At the r2SCAN level, tetragonal Cu₂LaSi₂ (I4/mmm, No. 139) shows a unscreened plasma energy of free electrons of 5.02 eV, a lowest plasmon of 14.90 eV, a sunlight absorbed by an opaque piece of 47 %, a daylight through a 10 nm film of 27 %, a width of hyperbolic range of 0.00 eV and a mean interband ε2 from 800 to 2500 nm of 17. At the r2SCAN level, tetragonal GaNbLa (P4/nmm, No. 129) shows a unscreened plasma energy of free electrons of 3.39 eV, a least unscreened plasma energy over polarisations of 1.95 eV, a lowest plasmon of 13.82 eV, a sunlight absorbed by an opaque piece of 44 %, a daylight through a 10 nm film of 22 % and a width of hyperbolic range of 0.00 eV. At the r2SCAN level, tetragonal AuIr₃Ca₂Ge₄ (P4̄m2, No. 115) shows a unscreened plasma energy of free electrons of 3.95 eV, a least unscreened plasma energy over polarisations of 2.49 eV, a lowest plasmon of 16.82 eV, a plasmonic quality −ε1/ε2 at 633 nm of 1.0, a sunlight absorbed by an opaque piece of 35 % and a daylight through a 10 nm film of 41 %. At the r2SCAN level, trigonal Ti₁₀Sb₆P (P3̄1m, No. 162) shows a unscreened plasma energy of free electrons of 2.00 eV, a lowest plasmon of 18.09 eV, a sunlight absorbed by an opaque piece of 46 %, a daylight through a 10 nm film of 31 %, a width of hyperbolic range of 0.00 eV and a mean interband ε2 from 800 to 2500 nm of 41. According to r2SCAN, orthorhombic Pt₈La₂As (Amm2, No. 38) has a unscreened plasma energy of free electrons of 3.36 eV, a least unscreened plasma energy over polarisations of 2.68 eV, a lowest plasmon of 12.54 eV, a plasmonic quality −ε1/ε2 at 633 nm of 0.20, a sunlight absorbed by an opaque piece of 39 % and a daylight through a 10 nm film of 23 %. According to r2SCAN, tetragonal Zn₂Ag₃Mg (P4/mmm, No. 123) has a unscreened plasma energy of free electrons of 8.50 eV, a least unscreened plasma energy over polarisations of 7.50 eV, a lowest plasmon of 7.52 eV, a plasmonic quality −ε1/ε2 at 633 nm of 2.0, a sunlight absorbed by an opaque piece of 19 % and a daylight through a 10 nm film of 39 %. At the r2SCAN level, orthorhombic Ag₃La₂ (Fdd2, No. 43) shows a unscreened plasma energy of free electrons of 2.17 eV, a least unscreened plasma energy over polarisations of 2.01 eV, a lowest plasmon of 10.06 eV, a plasmonic quality −ε1/ε2 at 633 nm of 0.73, a sunlight absorbed by an opaque piece of 35 % and a daylight through a 10 nm film of 34 %. According to r2SCAN, tetragonal RhRuZr₂ (P4/mmm, No. 123) has a unscreened plasma energy of free electrons of 5.63 eV, a least unscreened plasma energy over polarisations of 5.56 eV, a lowest plasmon of 11.52 eV, a sunlight absorbed by an opaque piece of 43 %, a daylight through a 10 nm film of 30 % and a width of hyperbolic range of 0.00 eV. At the r2SCAN+rVV10 level, orthorhombic Sn₂LaTe₄ (Cmcm, No. 63) shows a unscreened plasma energy of free electrons of 2.71 eV, a least unscreened plasma energy over polarisations of 2.09 eV, a lowest plasmon of 0.93 eV, a width of clear window above plasmon of 0.00 eV, a sunlight absorbed by an opaque piece of 56 % and a daylight through a 10 nm film of 22 %. According to r2SCAN, hexagonal Ga₃RhNi₂Ti₃ (P6̄2m, No. 189) has a unscreened plasma energy of free electrons of 2.35 eV, a least unscreened plasma energy over polarisations of 1.34 eV, a lowest plasmon of 14.69 eV, a sunlight absorbed by an opaque piece of 46 %, a daylight through a 10 nm film of 16 % and a width of hyperbolic range of 0.00 eV. According to r2SCAN, tetragonal AlPdPt₂ (P4/mbm, No. 127) has a unscreened plasma energy of free electrons of 4.25 eV, a least unscreened plasma energy over polarisations of 4.06 eV, a lowest plasmon of 19.23 eV, a sunlight absorbed by an opaque piece of 40 %, a daylight through a 10 nm film of 19 % and a width of hyperbolic range of 0.00 eV. According to r2SCAN, Hf2Ir5Pt (Pbam) has a unscreened plasma energy of free electrons of 4.71 eV, a least unscreened plasma energy over polarisations of 4.28 eV, a lowest plasmon of 14.02 eV, a sunlight absorbed by an opaque piece of 43 %, a daylight through a 10 nm film of 24 % and a width of hyperbolic range of 0.00 eV. At the r2SCAN level, SrMgZnIn2 (I-4m2) shows a unscreened plasma energy of free electrons of 5.29 eV, a least unscreened plasma energy over polarisations of 5.08 eV, a lowest plasmon of 11.03 eV, a plasmonic quality −ε1/ε2 at 633 nm of 0.04, a sunlight absorbed by an opaque piece of 41 % and a daylight through a 10 nm film of 21 %. According to r2SCAN, cubic VTi₃N (Pm3̄m, No. 221) has a unscreened plasma energy of free electrons of 3.21 eV, a lowest plasmon of 14.11 eV, a sunlight absorbed by an opaque piece of 45 %, a daylight through a 10 nm film of 24 % and a mean interband ε2 from 800 to 2500 nm of 37. At the r2SCAN level, orthorhombic CuLaSrGe₃ (Fmmm, No. 69) shows a unscreened plasma energy of free electrons of 2.92 eV, a least unscreened plasma energy over polarisations of 1.93 eV, a lowest plasmon of 13.57 eV, a sunlight absorbed by an opaque piece of 53 %, a daylight through a 10 nm film of 26 % and a width of hyperbolic range of 0.00 eV. At the r2SCAN level, orthorhombic Zn₆Au₂Cu (Immm, No. 71) shows a unscreened plasma energy of free electrons of 7.71 eV, a least unscreened plasma energy over polarisations of 6.96 eV, a lowest plasmon of 10.70 eV, a plasmonic quality −ε1/ε2 at 633 nm of 1.7, a sunlight absorbed by an opaque piece of 19 % and a daylight through a 10 nm film of 30 %. According to r2SCAN, BaAu5Ge2 (Immm) has a unscreened plasma energy of free electrons of 4.38 eV, a least unscreened plasma energy over polarisations of 3.89 eV, a lowest plasmon of 12.20 eV, a sunlight absorbed by an opaque piece of 43 %, a daylight through a 10 nm film of 25 % and a width of hyperbolic range of 0.00 eV. According to r2SCAN, Ni6GeAs (P4/mmm) has a unscreened plasma energy of free electrons of 2.94 eV, a least unscreened plasma energy over polarisations of 2.68 eV, a lowest plasmon of 18.62 eV, a plasmonic quality −ε1/ε2 at 633 nm of 0.58, a sunlight absorbed by an opaque piece of 36 % and a daylight through a 10 nm film of 21 %. According to r2SCAN, orthorhombic Ga₅CuCa₆ (Cmmm, No. 65) has a unscreened plasma energy of free electrons of 5.24 eV, a least unscreened plasma energy over polarisations of 5.04 eV, a lowest plasmon of 11.38 eV, a plasmonic quality −ε1/ε2 at 633 nm of 0.79, a sunlight absorbed by an opaque piece of 31 % and a daylight through a 10 nm film of 39 %. At the r2SCAN level, CaAg2Zn10 (Fmmm) shows a unscreened plasma energy of free electrons of 6.14 eV, a least unscreened plasma energy over polarisations of 5.67 eV, a lowest plasmon of 10.24 eV, a plasmonic quality −ε1/ε2 at 633 nm of 1.2, a sunlight absorbed by an opaque piece of 21 % and a daylight through a 10 nm film of 23 %. According to r2SCAN, Ca2Ag5Al4 (Fmmm) has a unscreened plasma energy of free electrons of 4.20 eV, a least unscreened plasma energy over polarisations of 3.98 eV, a lowest plasmon of 9.30 eV, a plasmonic quality −ε1/ε2 at 633 nm of 0.75, a sunlight absorbed by an opaque piece of 32 % and a daylight through a 10 nm film of 32 %. At the r2SCAN level, Mn2CoZnN (P4/mmm) shows a unscreened plasma energy of free electrons of 3.57 eV, a least unscreened plasma energy over polarisations of 3.21 eV, a lowest plasmon of 14.44 eV, a sunlight absorbed by an opaque piece of 50 %, a daylight through a 10 nm film of 32 % and a width of hyperbolic range of 0.00 eV. According to r2SCAN+rVV10, trigonal Nb₂CTeSe (P3m1, No. 156) has a unscreened plasma energy of free electrons of 1.83 eV, a least unscreened plasma energy over polarisations of 0.71 eV, a lowest plasmon of 20.72 eV, a sunlight absorbed by an opaque piece of 50 %, a daylight through a 10 nm film of 30 % and a width of hyperbolic range of 0.00 eV. According to r2SCAN, orthorhombic AlGa₅La₂ (Amm2, No. 38) has a unscreened plasma energy of free electrons of 3.75 eV, a least unscreened plasma energy over polarisations of 2.80 eV, a lowest plasmon of 13.23 eV, a plasmonic quality −ε1/ε2 at 633 nm of 0.40, a sunlight absorbed by an opaque piece of 37 % and a daylight through a 10 nm film of 19 %. According to r2SCAN, cubic SnZnLaCa (F4̄3m, No. 216) has a unscreened plasma energy of free electrons of 4.11 eV, a lowest plasmon of 11.89 eV, a sunlight absorbed by an opaque piece of 44 %, a daylight through a 10 nm film of 20 % and a mean interband ε2 from 800 to 2500 nm of 20. According to r2SCAN, cubic CuPdRhGe (F4̄3m, No. 216) has a unscreened plasma energy of free electrons of 5.82 eV, a lowest plasmon of 13.62 eV, a plasmonic quality −ε1/ε2 at 633 nm of 0.02, a sunlight absorbed by an opaque piece of 41 %, a daylight through a 10 nm film of 32 % and a mean interband ε2 from 800 to 2500 nm of 20. At the r2SCAN level, rhombohedral GaRu₃Sc₄ (R3̄m, No. 166) shows a unscreened plasma energy of free electrons of 3.88 eV, a least unscreened plasma energy over polarisations of 3.80 eV, a lowest plasmon of 13.16 eV, a plasmonic quality −ε1/ε2 at 633 nm of 0.11, a sunlight absorbed by an opaque piece of 43 % and a daylight through a 10 nm film of 34 %. According to r2SCAN, cubic Pt₃Li₂B (P4₃32, No. 212) has a unscreened plasma energy of free electrons of 3.10 eV, a plasmonic quality −ε1/ε2 at 633 nm of 0.32, a sunlight absorbed by an opaque piece of 37 %, a daylight through a 10 nm film of 25 % and a mean interband ε2 from 800 to 2500 nm of 49. At the r2SCAN level, tetragonal InScLa₂ (P4/mmm, No. 123) shows a unscreened plasma energy of free electrons of 3.09 eV, a least unscreened plasma energy over polarisations of 2.75 eV, a lowest plasmon of 11.39 eV, a plasmonic quality −ε1/ε2 at 633 nm of 0.44, a sunlight absorbed by an opaque piece of 37 % and a daylight through a 10 nm film of 26 %. According to r2SCAN, RuAgZn (P4/nmm) has a unscreened plasma energy of free electrons of 5.05 eV, a least unscreened plasma energy over polarisations of 2.85 eV, a lowest plasmon of 11.53 eV, a plasmonic quality −ε1/ε2 at 633 nm of 0.44, a sunlight absorbed by an opaque piece of 34 % and a daylight through a 10 nm film of 17 %. According to r2SCAN, cubic SnZnRh₂ (Fm3̄m, No. 225) has a unscreened plasma energy of free electrons of 5.10 eV, a lowest plasmon of 18.33 eV, a sunlight absorbed by an opaque piece of 47 %, a daylight through a 10 nm film of 28 % and a mean interband ε2 from 800 to 2500 nm of 18. According to r2SCAN, tetragonal NiCoMn₆ (P4/mmm, No. 123) has a unscreened plasma energy of free electrons of 3.25 eV, a lowest plasmon of 13.02 eV, a sunlight absorbed by an opaque piece of 41 %, a daylight through a 10 nm film of 14 % and a mean interband ε2 from 800 to 2500 nm of 27.